First-principles data

Task: estimate the r²SCAN + spin-orbit coupling result for electrons in CsAuTe [Pmma].
Answer: thermoelectric power (TEP) at 600 K with doping of 1e+18 per cubic centimetre -476 μV K⁻¹, thermoelectric power (TEP) at 600 K with doping of 1e+19 per cubic centimetre -281 μV K⁻¹ and thermoelectric power (TEP) at 600 K with doping of 1e+20 per cubic centimetre -109 μV K⁻¹

Q: What does HSE06 + spin-orbit coupling give for hole transport in bismuth niobate [C2/c, #15]?
A: The thermoelectric power (TEP) at 600 K with doping of 1e+18 per cubic centimetre is 683 μV K⁻¹, the thermoelectric power (TEP) at 600 K with doping of 1e+19 per cubic centimetre is 485 μV K⁻¹, the thermoelectric power (TEP) at 600 K with doping of 1e+20 per cubic centimetre is 291 μV K⁻¹ and the thermoelectric power (TEP) at 600 K with doping of 1e+21 per cubic centimetre is 113 μV K⁻¹.

Task: estimate the r²SCAN + spin-orbit coupling result for holes in chalcopyrite MgSiAs2 [I-42d].
Answer: thermoelectric power (TEP) at 600 K with doping of 1e+18 per cubic centimetre 572 μV K⁻¹, thermoelectric power (TEP) at 600 K with doping of 1e+19 per cubic centimetre 381 μV K⁻¹, thermoelectric power (TEP) at 600 K with doping of 1e+20 per cubic centimetre 228 μV K⁻¹ and thermoelectric power (TEP) at 600 K with doping of 1e+21 per cubic centimetre 117 μV K⁻¹

Q: What does HSE06 + spin-orbit coupling give for hole transport in KLaO2 [R-3m, #166]?
A: The thermoelectric power (TEP) at 600 K with doping of 1e+18 per cubic centimetre is 817 μV K⁻¹, the thermoelectric power (TEP) at 600 K with doping of 1e+19 per cubic centimetre is 618 μV K⁻¹, the thermoelectric power (TEP) at 600 K with doping of 1e+20 per cubic centimetre is 421 μV K⁻¹ and the thermoelectric power (TEP) at 600 K with doping of 1e+21 per cubic centimetre is 231 μV K⁻¹.

Q: What does HSE06 + spin-orbit coupling give for hole transport in Ba2ScTaS6 [P2_1/c, #14]?
A: The thermoelectric power (TEP) at 600 K with doping of 1e+18 per cubic centimetre is 741 μV K⁻¹, the thermoelectric power (TEP) at 600 K with doping of 1e+19 per cubic centimetre is 543 μV K⁻¹, the thermoelectric power (TEP) at 600 K with doping of 1e+20 per cubic centimetre is 349 μV K⁻¹ and the thermoelectric power (TEP) at 600 K with doping of 1e+21 per cubic centimetre is 171 μV K⁻¹.

Q: What does HSE06 + spin-orbit coupling give for conduction-band electrons in ZnWN2 [P6_3/mmc, #194]?
A: The thermoelectric power (TEP) at 600 K with doping of 1e+18 per cubic centimetre is -641 μV K⁻¹, the thermoelectric power (TEP) at 600 K with doping of 1e+19 per cubic centimetre is -444 μV K⁻¹, the thermoelectric power (TEP) at 600 K with doping of 1e+20 per cubic centimetre is -250 μV K⁻¹ and the thermoelectric power (TEP) at 600 K with doping of 1e+21 per cubic centimetre is -93 μV K⁻¹.

Task: estimate the HSE06 + spin-orbit coupling result for holes in Cu2ZnSnS4 [I-42m].
Answer: thermoelectric power (TEP) at 600 K with doping of 1e+18 per cubic centimetre 669 μV K⁻¹, thermoelectric power (TEP) at 600 K with doping of 1e+19 per cubic centimetre 472 μV K⁻¹, thermoelectric power (TEP) at 600 K with doping of 1e+20 per cubic centimetre 280 μV K⁻¹ and thermoelectric power (TEP) at 600 K with doping of 1e+21 per cubic centimetre 117 μV K⁻¹

Q: What does r²SCAN + spin-orbit coupling give for hole transport in YBi(AsO4)2 [I-4m2, #119]?
A: The thermoelectric power (TEP) at 600 K with doping of 1e+18 per cubic centimetre is 659 μV K⁻¹, the thermoelectric power (TEP) at 600 K with doping of 1e+19 per cubic centimetre is 461 μV K⁻¹, the thermoelectric power (TEP) at 600 K with doping of 1e+20 per cubic centimetre is 266 μV K⁻¹ and the thermoelectric power (TEP) at 600 K with doping of 1e+21 per cubic centimetre is 88 μV K⁻¹.

Task: estimate the r²SCAN + spin-orbit coupling result for hole transport in Nb2MoO8 [P1, #1].
Answer: thermoelectric power (TEP) at 600 K with doping of 1e+18 per cubic centimetre 743 μV K⁻¹, thermoelectric power (TEP) at 600 K with doping of 1e+19 per cubic centimetre 545 μV K⁻¹, thermoelectric power (TEP) at 600 K with doping of 1e+20 per cubic centimetre 348 μV K⁻¹ and thermoelectric power (TEP) at 600 K with doping of 1e+21 per cubic centimetre 159 μV K⁻¹

Q: What does HSE06 + spin-orbit coupling give for conduction-band electrons in RbV3O8 [P2_1/m, #11]?
A: The thermoelectric power (TEP) at 600 K with doping of 1e+18 per cubic centimetre is -702 μV K⁻¹, the thermoelectric power (TEP) at 600 K with doping of 1e+19 per cubic centimetre is -504 μV K⁻¹, the thermoelectric power (TEP) at 600 K with doping of 1e+20 per cubic centimetre is -305 μV K⁻¹ and the thermoelectric power (TEP) at 600 K with doping of 1e+21 per cubic centimetre is -110 μV K⁻¹.

Task: estimate the HSE06 + spin-orbit coupling result for holes in half-Heusler LuNiBi [F-43m].
Answer: thermoelectric power (TEP) at 600 K with doping of 1e+18 per cubic centimetre -15 μV K⁻¹, thermoelectric power (TEP) at 600 K with doping of 1e+19 per cubic centimetre 22 μV K⁻¹ and thermoelectric power (TEP) at 600 K with doping of 1e+20 per cubic centimetre 108 μV K⁻¹

Q: What does HSE06 + spin-orbit coupling give for electrons in SrV2O6 [P-31m]?
A: The thermoelectric power (TEP) at 600 K with doping of 1e+18 per cubic centimetre is -760 μV K⁻¹, the thermoelectric power (TEP) at 600 K with doping of 1e+19 per cubic centimetre is -562 μV K⁻¹, the thermoelectric power (TEP) at 600 K with doping of 1e+20 per cubic centimetre is -363 μV K⁻¹ and the thermoelectric power (TEP) at 600 K with doping of 1e+21 per cubic centimetre is -167 μV K⁻¹.

Q: What does HSE06 + spin-orbit coupling give for conduction-band electrons in rhombohedral sodium hexafluoroarsenate?
A: The thermoelectric power (TEP) at 600 K with doping of 1e+18 per cubic centimetre is -567 μV K⁻¹, the thermoelectric power (TEP) at 600 K with doping of 1e+19 per cubic centimetre is -370 μV K⁻¹, the thermoelectric power (TEP) at 600 K with doping of 1e+20 per cubic centimetre is -183 μV K⁻¹ and the thermoelectric power (TEP) at 600 K with doping of 1e+21 per cubic centimetre is -54 μV K⁻¹.

Q: What does r²SCAN + spin-orbit coupling give for conduction-band electrons in ZnInGaTeSe3 [P1, #1]?
A: The thermoelectric power (TEP) at 600 K with doping of 1e+18 per cubic centimetre is -365 μV K⁻¹, the thermoelectric power (TEP) at 600 K with doping of 1e+19 per cubic centimetre is -185 μV K⁻¹ and the thermoelectric power (TEP) at 600 K with doping of 1e+20 per cubic centimetre is -86 μV K⁻¹.

Task: estimate the HSE06 + spin-orbit coupling result for hole transport in Cu3NbSeS3 [R3m, #160].
Answer: thermoelectric power (TEP) at 600 K with doping of 1e+18 per cubic centimetre 653 μV K⁻¹, thermoelectric power (TEP) at 600 K with doping of 1e+19 per cubic centimetre 456 μV K⁻¹, thermoelectric power (TEP) at 600 K with doping of 1e+20 per cubic centimetre 269 μV K⁻¹ and thermoelectric power (TEP) at 600 K with doping of 1e+21 per cubic centimetre 118 μV K⁻¹

Task: estimate the r²SCAN + spin-orbit coupling result for electrons in Pb3SnTe4 [Pm-3m] (remark: The undoped crystal's own electrons and holes change the coefficient by 10 μV/K or more up to 10¹⁹ per cm³ at 300 K, up to 10¹⁹ at 600 K and up to 10²⁰ at 900 K, and the second set's often at heavier doping and lower temperature too. Those values hang on the overlap, and on giving electrons and holes the same relaxation time. r2SCAN can close a real gap. HSE06 gives these bands no gap).
Answer: thermoelectric power (TEP) at 600 K with doping of 1e+18 per cubic centimetre -35 μV K⁻¹, thermoelectric power (TEP) at 600 K with doping of 1e+19 per cubic centimetre -69 μV K⁻¹ and thermoelectric power (TEP) at 600 K with doping of 1e+20 per cubic centimetre -98 μV K⁻¹

Q: What does HSE06 + spin-orbit coupling give for conduction-band electrons in CdCON2H4Cl2 [P-1, #2]?
A: The thermoelectric power (TEP) at 600 K with doping of 1e+18 per cubic centimetre is -517 μV K⁻¹, the thermoelectric power (TEP) at 600 K with doping of 1e+19 per cubic centimetre is -321 μV K⁻¹, the thermoelectric power (TEP) at 600 K with doping of 1e+20 per cubic centimetre is -143 μV K⁻¹ and the thermoelectric power (TEP) at 600 K with doping of 1e+21 per cubic centimetre is -28 μV K⁻¹.

Q: What does HSE06 + spin-orbit coupling give for conduction-band electrons in MgPTe3 [C2/m, #12]?
A: The thermoelectric power (TEP) at 600 K with doping of 1e+18 per cubic centimetre is -591 μV K⁻¹, the thermoelectric power (TEP) at 600 K with doping of 1e+19 per cubic centimetre is -395 μV K⁻¹, the thermoelectric power (TEP) at 600 K with doping of 1e+20 per cubic centimetre is -212 μV K⁻¹ and the thermoelectric power (TEP) at 600 K with doping of 1e+21 per cubic centimetre is -73 μV K⁻¹.

Task: estimate the HSE06 + spin-orbit coupling result for hole transport in Cd3ZnO4 [P-43m, #215].
Answer: thermoelectric power (TEP) at 600 K with doping of 1e+18 per cubic centimetre 773 μV K⁻¹, thermoelectric power (TEP) at 600 K with doping of 1e+19 per cubic centimetre 575 μV K⁻¹, thermoelectric power (TEP) at 600 K with doping of 1e+20 per cubic centimetre 378 μV K⁻¹ and thermoelectric power (TEP) at 600 K with doping of 1e+21 per cubic centimetre 188 μV K⁻¹

Task: estimate the HSE06 + spin-orbit coupling result for hole transport in cadmium oxide [Pm-3m, #221].
Answer: thermoelectric power (TEP) at 600 K with doping of 1e+18 per cubic centimetre -9 μV K⁻¹, thermoelectric power (TEP) at 600 K with doping of 1e+19 per cubic centimetre -5 μV K⁻¹, thermoelectric power (TEP) at 600 K with doping of 1e+20 per cubic centimetre 34 μV K⁻¹ and thermoelectric power (TEP) at 600 K with doping of 1e+21 per cubic centimetre 146 μV K⁻¹

Task: estimate the HSE06 + spin-orbit coupling result for conduction-band electrons in ZnAuF5 [P-1, #2].
Answer: thermoelectric power (TEP) at 600 K with doping of 1e+18 per cubic centimetre -765 μV K⁻¹, thermoelectric power (TEP) at 600 K with doping of 1e+19 per cubic centimetre -567 μV K⁻¹, thermoelectric power (TEP) at 600 K with doping of 1e+20 per cubic centimetre -370 μV K⁻¹ and thermoelectric power (TEP) at 600 K with doping of 1e+21 per cubic centimetre -181 μV K⁻¹

Q: What does r²SCAN + spin-orbit coupling give for conduction-band electrons in Cs3IO5 [Cmcm, #63]?
A: The thermoelectric power (TEP) at 600 K with doping of 1e+18 per cubic centimetre is -526 μV K⁻¹, the thermoelectric power (TEP) at 600 K with doping of 1e+19 per cubic centimetre is -330 μV K⁻¹, the thermoelectric power (TEP) at 600 K with doping of 1e+20 per cubic centimetre is -151 μV K⁻¹ and the thermoelectric power (TEP) at 600 K with doping of 1e+21 per cubic centimetre is -53 μV K⁻¹.

Q: What does HSE06 + spin-orbit coupling give for hole transport in K2CuNbSe4 [Fddd, #70]?
A: The thermoelectric power (TEP) at 600 K with doping of 1e+18 per cubic centimetre is 725 μV K⁻¹, the thermoelectric power (TEP) at 600 K with doping of 1e+19 per cubic centimetre is 527 μV K⁻¹, the thermoelectric power (TEP) at 600 K with doping of 1e+20 per cubic centimetre is 330 μV K⁻¹ and the thermoelectric power (TEP) at 600 K with doping of 1e+21 per cubic centimetre is 153 μV K⁻¹.

Q: What does r²SCAN + spin-orbit coupling give for holes in tetragonal CsAuI3 perovskite [I4/mmm] (remark: The undoped crystal's own electrons and holes change the coefficient by 10 μV/K or more up to 10¹⁹ per cm³ at 600 K and up to 10¹⁹ at 900 K, and the second set's often at heavier doping and lower temperature too. Those values, of which some even have their sign reversed, hang on the gap, and on giving electrons and holes the same relaxation time. r2SCAN usually makes a gap too narrow. HSE06 gives these bands a gap of 0.73 eV)?
A: The thermoelectric power (TEP) at 600 K with doping of 1e+18 per cubic centimetre is 218 μV K⁻¹, the thermoelectric power (TEP) at 600 K with doping of 1e+19 per cubic centimetre is 380 μV K⁻¹, the thermoelectric power (TEP) at 600 K with doping of 1e+20 per cubic centimetre is 199 μV K⁻¹ and the thermoelectric power (TEP) at 600 K with doping of 1e+21 per cubic centimetre is 55 μV K⁻¹.